Calculated properties

atomic N adsorbed on α-cristobalite SiO2(101) with 4.9 Si-CH3 per nm² (coverage 0.61 per nm²) was studied in rev-vdW-DF2//r2SCAN+rVV10 (remark: not checked against measurements; at best metastable, as a reacted form is lower in r2SCAN+rVV10), where its energy of adsorption, negative when adsorption is favorable equals -0.10 eV and its adsorption energy relative to ½ N2 equals 5.06 eV.